DFT results

According to r2SCAN, CrPb₃O₆ (space group Cmc2₁, #36) has a density of 7.37 g/cm³, an energy above competing phases of 20 meV/atom and a cohesive energy of 4.46 eV/atom. According to r2SCAN, Zr6CoAl2 (space group P-62m) has a bulk modulus of 109 GPa. According to r2SCAN, Fe4Al3Si (space group P4/mmm) has a bulk modulus of 166 GPa. At the the RPA on a reaction (on r²SCAN's orbitals) level, YSbS₄ (space group P1̄, #2) shows an energy to give off solid S by the RPA of -1.28 eV per S atom. According to r2SCAN, HfRh6Ge3P (space group P-6m2) has a density of 10.76 g/cm³, an energy above competing phases of 77 meV/atom, a cohesive energy of 5.61 eV/atom and a states at Fermi level of 0.46 per eV per atom. According to r2SCAN, GaCu₄Ni₁₅ (space group P4/mmm, #123) has a formation energy of -0.01 eV/atom. At the r2SCAN level, NbCo2Ni (space group R-3m) (remark: the magnetic order is undecided) shows a largest atomic moment of 0.74 μB, a magnetisation of 0.23 T, a size of the spin polarisation at Fermi level of 59 % and a lead of parallel spins over the best other order of 2 meV per magnetic atom. At the HSE06 level, Y₂Se₃O₁₀ (space group C2/c, #15) shows a calculated band gap of 5.70 eV.